{"compound": "GaN", "space_group": "#186", "system": "Se substituting for N at an a-type threading edge dislocation (TED), Burgers vector 1/3⟨11-20⟩, line along [0001], glide plane (1-100), core structure: 5/7 ring, one defect per 10.4 Å of line", "method": "HSE06 on r2SCAN geometries", "remark": "the same calculation in r2SCAN missed its lab check in Si", "defect–dislocation binding energy at EF = EV + 1.6 eV, positive for attraction [eV]": 2.28, "defect–dislocation binding energy at EF = EV + 2.8 eV, positive for attraction [eV]": 2.28}